[r²SCAN] Ba3CaBi2O9 (P-3m1), (01-12) surface, ending in half a plane of O over BaBi, from the bulk band edges: E_vac − E_CBM = 5.06 eV
[r²SCAN] EuCuO2 (R-3m), (01-12) surface, ending in O over EuCu: magnetic moment within the atomic spheres of the uppermost Eu atoms = 6.08 μB
[r²SCAN] CaCu (P21/m): formation energy = -0.11 eV per atom
[r²SCAN] GaxIn1−xTaO4 (x = 0.1) (P2/c), random solid solution: volume per atom = 11.9 Å³ per atom